Computed values

Q: What does detailed balance with unit sticking on RPBE//rev-vdW-DF2 give for Al(N(CH3)2)2Br on Al-terminated γ-TiAl(110) (remark: the same calculation in rev-vdW-DF2 missed its lab check on binding energies)?
A: The log10 of the desorption rate constant in s⁻¹ at 200 °C is 5.8, the log10 of the desorption rate constant in s⁻¹ at 300 °C is 8.3 and the log10 of the desorption rate constant in s⁻¹ at 400 °C is 9.9.

Q: What does detailed balance with unit sticking on optB88-vdW//rev-vdW-DF2 give for CH3CH(CH3)NCH2 adsorbed on Ni/Si-terminated NiSi(111) (remark: the same calculation in rev-vdW-DF2 missed its lab check on binding energies)?
A: The log10 of the desorption rate constant in s⁻¹ at 200 °C is -7.2, the log10 of the desorption rate constant in s⁻¹ at 300 °C is -2.7 and the log10 of the desorption rate constant in s⁻¹ at 400 °C is 0.4.

Task: estimate the detailed balance with unit sticking on optB88-vdW//rev-vdW-DF2 result for AlH2Br* on Al/Sc-terminated Al3Sc(111) (remark: the same calculation in rev-vdW-DF2 missed its lab check on binding energies; some starts fell apart, so it may be short-lived).
Answer: log10 of the desorption rate constant in s⁻¹ at 200 °C -1.3, log10 of the desorption rate constant in s⁻¹ at 300 °C 1.8 and log10 of the desorption rate constant in s⁻¹ at 400 °C 3.9

Q: What does detailed balance with unit sticking on r2SCAN+rVV10//rev-vdW-DF2 give for CH3 adsorbed on C54-TiSi2(111) with Si termination (remark: the same calculation in rev-vdW-DF2 missed its lab check on binding energies)?
A: The log10 of the desorption rate constant in s⁻¹ at 200 °C is -4.5, the log10 of the desorption rate constant in s⁻¹ at 300 °C is -0.9 and the log10 of the desorption rate constant in s⁻¹ at 400 °C is 1.6.

Task: estimate the detailed balance with unit sticking on RPBE//rev-vdW-DF2 result for CpH on Ru(0001) (remark: the same calculation in rev-vdW-DF2 missed its lab check on binding energies).
Answer: log10 of the desorption rate constant in s⁻¹ at 200 °C 8.8, log10 of the desorption rate constant in s⁻¹ at 300 °C 10.3 and log10 of the desorption rate constant in s⁻¹ at 400 °C 11.4

Task: estimate the detailed balance with unit sticking on rev-vdW-DF2 result for TaBr3 adsorbed on the (110) facet of Al3Ta with Al as the terminating layer (remark: this method missed its lab check on binding energies).
Answer: log10 of the desorption rate constant in s⁻¹ at 200 °C -25.6, log10 of the desorption rate constant in s⁻¹ at 300 °C -18.0 and log10 of the desorption rate constant in s⁻¹ at 400 °C -12.6

Q: What does detailed balance with unit sticking on RPBE//rev-vdW-DF2 give for C2H4_ads on tungsten (110) (remark: the same calculation in rev-vdW-DF2 missed its lab check on binding energies)?
A: The log10 of the desorption rate constant in s⁻¹ at 200 °C is 5.6, the log10 of the desorption rate constant in s⁻¹ at 300 °C is 7.6 and the log10 of the desorption rate constant in s⁻¹ at 400 °C is 9.0.

Q: What does detailed balance with unit sticking on r2SCAN+rVV10//rev-vdW-DF2 give for SiBr3Cl on Si-terminated h-MoSi2(10-11) (remark: the same calculation in rev-vdW-DF2 missed its lab check on binding energies)?
A: The log10 of the desorption rate constant in s⁻¹ at 200 °C is 11.9, the log10 of the desorption rate constant in s⁻¹ at 300 °C is 12.7 and the log10 of the desorption rate constant in s⁻¹ at 400 °C is 13.2.

Q: What does detailed balance with unit sticking on r2SCAN+rVV10//rev-vdW-DF2 give for NH3* on Al/Ni-terminated NiAl(110) (remark: the same calculation in rev-vdW-DF2 missed its lab check on binding energies)?
A: The log10 of the desorption rate constant in s⁻¹ at 200 °C is 5.6, the log10 of the desorption rate constant in s⁻¹ at 300 °C is 7.2 and the log10 of the desorption rate constant in s⁻¹ at 400 °C is 8.3.

Q: What does detailed balance with unit sticking on rev-vdW-DF2 give for HiPr-amd adsorbed on Co/Si-terminated CoSi(100) (HiPr-amd: N,N'-diisopropylacetamidine) (remark: this method missed its lab check on binding energies)?
A: The log10 of the desorption rate constant in s⁻¹ at 200 °C is 0.2, the log10 of the desorption rate constant in s⁻¹ at 300 °C is 3.7 and the log10 of the desorption rate constant in s⁻¹ at 400 °C is 6.2.

Q: What does detailed balance with unit sticking on RPBE//rev-vdW-DF2 give for atomic F adsorbed on Mo(321) (remark: the same calculation in rev-vdW-DF2 missed its lab check on binding energies)?
A: The log10 of the desorption rate constant in s⁻¹ at 200 °C is -41.9, the log10 of the desorption rate constant in s⁻¹ at 300 °C is -32.1 and the log10 of the desorption rate constant in s⁻¹ at 400 °C is -25.1.

Task: estimate the detailed balance with unit sticking on optB88-vdW//rev-vdW-DF2 result for CH2CNH adsorbed on the (111) facet of NiSi2 with Si as the terminating layer (remark: the same calculation in rev-vdW-DF2 missed its lab check on binding energies).
Answer: log10 of the desorption rate constant in s⁻¹ at 200 °C -1.7, log10 of the desorption rate constant in s⁻¹ at 300 °C 1.8 and log10 of the desorption rate constant in s⁻¹ at 400 °C 4.3

Task: estimate the detailed balance with unit sticking on r2SCAN+rVV10//rev-vdW-DF2 result for MoCl4 adsorbed on Si-terminated Mo5Si3(110) (remark: the same calculation in rev-vdW-DF2 missed its lab check on binding energies; a bond is so stretched that an adsorbate may be little more than its pieces; some starts fell apart, so it may be short-lived).
Answer: log10 of the desorption rate constant in s⁻¹ at 200 °C -18.0, log10 of the desorption rate constant in s⁻¹ at 300 °C -11.6 and log10 of the desorption rate constant in s⁻¹ at 400 °C -7.2

Task: estimate the detailed balance with unit sticking on optB88-vdW//rev-vdW-DF2 result for IrCp(CO)2 adsorbed on Si-terminated IrSi(011) (axes b < a < c) (remark: the same calculation in rev-vdW-DF2 missed its lab check on binding energies).
Answer: log10 of the desorption rate constant in s⁻¹ at 200 °C -2.3, log10 of the desorption rate constant in s⁻¹ at 300 °C 1.4 and log10 of the desorption rate constant in s⁻¹ at 400 °C 4.0

Q: What does detailed balance with unit sticking on optB88-vdW//rev-vdW-DF2 give for CO2* on Al/Co-terminated CoAl(110) (remark: the same calculation in rev-vdW-DF2 missed its lab check on binding energies)?
A: The log10 of the desorption rate constant in s⁻¹ at 200 °C is 6.8, the log10 of the desorption rate constant in s⁻¹ at 300 °C is 8.5 and the log10 of the desorption rate constant in s⁻¹ at 400 °C is 9.6.

Task: estimate the detailed balance with unit sticking on r2SCAN+rVV10//rev-vdW-DF2 result for HCHO adsorbed on Al/Ir-terminated IrAl(110) (remark: the same calculation in rev-vdW-DF2 missed its lab check on binding energies).
Answer: log10 of the desorption rate constant in s⁻¹ at 200 °C 1.7, log10 of the desorption rate constant in s⁻¹ at 300 °C 4.4 and log10 of the desorption rate constant in s⁻¹ at 400 °C 6.3